DFT results

According to DFT (r2SCAN), BaGe₂HfO₇ in C2 (at a temperature of 300 K) has a lattice thermal conductivity of 4.2 W/m·K, an isotopically pure lattice thermal conductivity of 4.2 W/m·K, a κ_ph with boundary scattering for 100 nm grains of 3.0 W/m·K, a lattice thermal diffusivity of 1.9 mm²/s, a volumetric specific heat at constant volume of 2.18 MJ/(m³ K) and a heat-capacity-weighted mean anharmonic linewidth relative to frequency (%) of 2.0.
At the hybrid DFT (HSE06) level, CuInCr4Se8 in F-43m shows an ε_∞ of 9.74, a refractive index (RI) of 3.12, a birefringence Δn of 0.000, an electronic zero-frequency reflectivity R(0) of 0.265 and a high-frequency polarizability α_∞ of 53.5 Å³ per formula unit.
According to r2SCAN+rVV10, Cl₆Hg₃Se₂Zr in P2₁/c has a one-dimensional rms displacement of Hg atoms at 298 K of 0.167 Å, a one-dimensional rms displacement of Zr atoms at 298 K of 0.124 Å, a one-dimensional rms displacement of Se atoms at 298 K of 0.146 Å and a one-dimensional rms displacement of Cl atoms at 298 K of 0.170 Å.
According to r2SCAN+rVV10, antifluorite ORb₂ (at a temperature of 300 K) has a phonon frequency below which 50% of the heat is carried for a grain size of 100 nm of 59 cm-1 and a phonon frequency below which 90% of the heat is carried for a grain size of 100 nm of 110 cm-1.
According to DFT (r2SCAN), Al₃Ge₂O₁₄SbSr₃ in P321 (remark: signs depend on the cell's orientation) has a piezo constant e11 of -0.41 C/m² and a piezo constant e14 of 0.02 C/m².
At the DFT (r2SCAN) level, BaCuO₆Si₂ in I4₁/acd shows an rms thermal displacement of O atoms parallel to c at 298 K of 0.123 Å and a r.m.s. amplitude of thermal vibration of O transverse to the c-axis at T = 298 K of 0.109 Å.
At the DFT (r2SCAN) level, AgSSe₂SrY in Cmcm (at a temperature of 600 K) shows a phonon frequency below which 50% of the heat is carried for a grain size of 100 nm of 47 cm-1 and a phonon frequency below which 90% of the heat is carried for a grain size of 100 nm of 143 cm-1.
According to DFT (r2SCAN), GeIn₇IrO₈ in F-43m (at a temperature of 300 K) has a cubic-to-harmonic force ratio in percent at classical thermal displacements of 17, a four-phonon share of heat-carrying phonon scattering in per cent of 11 and a coherence contribution to lattice thermal conductivity in percent of 7.
At the DFT (r2SCAN) level, LiSrSbS3 in P21/c shows a one-dimensional rms displacement of Li atoms at 0 K of 0.105 Å, a one-dimensional rms displacement of Sr atoms at 0 K of 0.046 Å, a one-dimensional rms displacement of Sb atoms at 0 K of 0.042 Å and a one-dimensional rms displacement of S atoms at 0 K of 0.058 Å.
According to r2SCAN+rVV10, AgAuIn₂S₄ in I-42m (remark: has imaginary modes; may be too low, without LO-TO splitting) has an ω_max of 335 cm-1.
At the DFT (r2SCAN) level, CaNb₄O₁₁ in P6₃22 shows a one-dimensional rms displacement of Ca atoms at 298 K of 0.095 Å, a one-dimensional rms displacement of Nb atoms at 298 K of 0.075 Å and a one-dimensional rms displacement of O atoms at 298 K of 0.090 Å.
At the DFT (r2SCAN) level, orthorhombic BeN₂Si shows a thermal expansion coefficient along the a axis at 300 K of 3.3 ×10⁻⁶ K⁻¹, a coefficient of linear thermal expansion (CLTE) parallel to b at 300 K of 4.2 ×10⁻⁶ K⁻¹ and a c-axis CTE at 300 K of 3.1 ×10⁻⁶ K⁻¹.